DFT results

formula	space group	case	method	work function [eV]
titanium monosilicide	-	(010)-oriented slab, roughly 12 Å in thickness, outermost Ti sites occupied by Zr	DFT-PBEsol	3.3
full-Heusler SnCo2Ti(110) surface	-	6.4 Å slab	DFT-PBEsol	4.4
thorium diantimonide(100) surface	P4/nmm, tetragonal	4.4 Å slab	DFT-r2SCAN	5.1
Ni2GeSi(010) surface	Pmc2_1, orthorhombic	11.2 Å slab	DFT-PBEsol	4.5